{"compound": "K6MgO4", "space_group": "P63mc", "system": "(11-20) surface, ending in K over KO, from the bulk band edges", "method": "HSE06", "remark": "The ionisation energy lies outside the usual range, so it may be wrong", "conduction band minimum below the vacuum level [eV]": -0.91}
{"compound": "ScVO8Se2", "space_group": "P2_1/c", "system": "(011)-oriented surface, terminated by a half layer of O, with Se, O, O, a half layer of O and ScO beneath, from the bulk band edges", "method": "HSE06", "conduction band minimum below the vacuum level [eV]": 4.11}
{"compound": "Mn2ZnF6", "space_group": "P4_2/mnm", "system": "(100)-oriented surface, terminated by 3 F, with ZnMn2 beneath, from the bulk band edges", "method": "HSE06", "conduction band minimum below the vacuum level [eV]": 3.46}
{"compound": "VUCsO6", "space_group": "P2_1/c", "system": "(100)-oriented surface, Cs-terminated, with O beneath, from the bulk band edges", "method": "r²SCAN", "conduction band minimum below the vacuum level [eV]": 2.34}
{"compound": "Mn2DyO5", "space_group": "Pbam", "system": "(010)-oriented surface, Dy-terminated, with 2 O beneath, from the bulk band edges", "method": "r²SCAN+U", "remark": "4f levels left out", "conduction band minimum below the vacuum level [eV]": 2.80}
{"compound": "In2Mg3Se6", "space_group": "R3", "system": "(11-20)-oriented surface, MgSe-terminated, with Mg2Se2 beneath, from the bulk band edges", "method": "HSE06", "conduction band minimum below the vacuum level [eV]": 4.19}
{"compound": "FeSi-type RuGe", "system": "(111)-oriented surface, Ge-terminated, with Ru beneath, from the bulk band edges", "method": "r²SCAN", "conduction band minimum below the vacuum level [eV]": 4.37}
{"compound": "Sn3PbTe4", "space_group": "Cmmm", "system": "(201)-oriented surface, Sn3PbTe4-terminated, with Sn3PbTe4 beneath, from the bulk band edges", "method": "HSE06", "conduction band minimum below the vacuum level [eV]": 3.71}
{"compound": "BaNi2S4", "space_group": "P21/m", "system": "(100) surface, ending in Ba over 2 S, from the bulk band edges", "method": "HSE06", "conduction band minimum below the vacuum level [eV]": 2.65}
{"compound": "strontium stannate (SrSnO3)", "space_group": "Imma", "system": "(011)-oriented surface, terminated by a half layer of O, with Sr beneath, from the bulk band edges", "method": "HSE06", "conduction band minimum below the vacuum level [eV]": 2.52}
{"compound": "YLuO3", "space_group": "C2", "system": "(11-1)-oriented surface, O-terminated, with LuO, O and 2 Y beneath, from the bulk band edges", "method": "r²SCAN", "conduction band minimum below the vacuum level [eV]": 0.59}
{"compound": "ZnBa2As2", "space_group": "Ibam", "system": "(011)-oriented surface, As-terminated, with Ba beneath, from the bulk band edges", "method": "r²SCAN+rVV10", "conduction band minimum below the vacuum level [eV]": 2.75}
{"compound": "MnMg2BiO6", "space_group": "R3", "system": "(2-1-13)-oriented surface, Mg-terminated, with O beneath, from the bulk band edges", "method": "HSE06", "conduction band minimum below the vacuum level [eV]": 5.41}
{"compound": "cesium tetrabromoaluminate (CsAlBr4)", "space_group": "Pnma", "system": "(100)-oriented surface, Br-terminated, with Cs beneath, from the bulk band edges", "method": "HSE06", "conduction band minimum below the vacuum level [eV]": 1.56}
{"compound": "Ca5Sb2As2", "space_group": "Cmce", "system": "(110)-oriented surface, terminated by a half layer of Ca, with Ca and Sb beneath, from the bulk band edges", "method": "HSE06", "conduction band minimum below the vacuum level [eV]": 2.85}
{"compound": "ordered Mg0.5Cd0.5Te", "space_group": "Pm", "system": "(101)-oriented surface, terminated by MgTe (out of MgCdTe2), with MgCdTe2 beneath, from the bulk band edges", "method": "HSE06", "conduction band minimum below the vacuum level [eV]": 3.15}
{"compound": "GaMnLa3S7", "space_group": "P6_3", "system": "(10-10)-oriented surface, terminated by a half layer of Mn, with S beneath, from the bulk band edges", "method": "HSE06", "conduction band minimum below the vacuum level [eV]": 2.36}
{"compound": "thallium lead iodide (TlPbI3)", "space_group": "Cmcm", "system": "(011)-oriented surface, I-terminated, with I and I beneath, from the bulk band edges", "method": "r²SCAN+rVV10", "conduction band minimum below the vacuum level [eV]": 3.93}
{"compound": "Al2Ba3Se6", "space_group": "C2/c", "system": "(001)-oriented surface, Ba-terminated, with Se beneath, from the bulk band edges", "method": "HSE06", "conduction band minimum below the vacuum level [eV]": 1.95}
{"compound": "chalcopyrite CdGeP2", "space_group": "I-42d", "system": "(110) surface, ending in P over CdGe, from the bulk band edges", "observed": "CdGeP2 (chalcopyrite, I-42d): electron affinity = 3.98 eV", "method": "r²SCAN", "conduction band minimum below the vacuum level [eV]": 4.09}
{"compound": "bandylite (CuBO4H4Cl)", "system": "(102)-oriented surface, terminated by Cl (out of Cu2O2H2Cl2), with H (out of OH), O (out of BO), a half layer of H, a half layer of H, O, B (out of BO), O (out of OH), Cu2O2H2Cl (out of Cu2O2H2Cl2) and OH beneath, from the bulk band edges", "method": "HSE06", "conduction band minimum below the vacuum level [eV]": 4.72}
{"compound": "ZrY2S5", "space_group": "Pnma", "system": "(110)-oriented surface, S-terminated, with 2 S beneath, from the bulk band edges", "method": "r²SCAN", "conduction band minimum below the vacuum level [eV]": 4.25}
{"compound": "BaFe2(SeO3)4", "space_group": "P2/c", "system": "(10-2) surface, ending in half a plane of Fe over Se, from the bulk band edges", "method": "HSE06", "conduction band minimum below the vacuum level [eV]": 3.51}
{"compound": "IrFeZnO6", "space_group": "P-31c", "system": "(0001)-oriented surface, terminated by a half layer of Zn, with 3 O beneath, from the bulk band edges", "method": "HSE06", "conduction band minimum below the vacuum level [eV]": 5.90}
{"compound": "PtB2S4O16", "space_group": "P-1", "system": "(100)-oriented surface, O-terminated, with SO2 beneath, from the bulk band edges", "method": "HSE06", "conduction band minimum below the vacuum level [eV]": 4.05}
{"compound": "kesterite copper zinc germanium sulfide", "space_group": "I-4", "system": "(112)-oriented surface, terminated by 3 S (out of 4 S), with Cu2ZnGe beneath, from the bulk band edges", "method": "r²SCAN", "conduction band minimum below the vacuum level [eV]": 4.67}
{"compound": "PtSi3P2", "space_group": "P1", "system": "(20-3) surface, ending in PtSi1.5P (out of PtSi2P) over SiP, from the bulk band edges", "method": "HSE06", "conduction band minimum below the vacuum level [eV]": 4.43}
{"compound": "CdLiCsP2O7", "space_group": "Pmc2_1", "system": "(110)-oriented surface, terminated by 2 Cs, with O beneath, from the bulk band edges", "method": "HSE06", "conduction band minimum below the vacuum level [eV]": 1.37}
{"compound": "high-pressure clinoenstatite (magnesium metasilicate)", "system": "(110)-oriented surface, O-terminated, with Mg beneath, from the bulk band edges", "method": "HSE06", "conduction band minimum below the vacuum level [eV]": 1.94}
{"compound": "NaTb(SO4)2·H2O", "space_group": "P3_121", "system": "(11-20)-oriented surface, terminated by 3 O, with O2H2 beneath, from the bulk band edges", "method": "r²SCAN", "remark": "4f levels left out", "conduction band minimum below the vacuum level [eV]": 1.55}
{"compound": "VS3", "space_group": "P2_1/m", "system": "(10-3)-oriented surface, terminated by S (out of VS), with S, S, V (out of VS) and VS beneath, from the bulk band edges", "method": "HSE06", "conduction band minimum below the vacuum level [eV]": 4.28}
{"compound": "lithium tetrafluoroantimonate (LiSbF4)", "space_group": "P2_13", "system": "(210)-oriented surface, terminated by F (out of SbF2), with Sb, F, SbF (out of SbF2) and Li beneath, from the bulk band edges", "method": "HSE06", "conduction band minimum below the vacuum level [eV]": 1.55}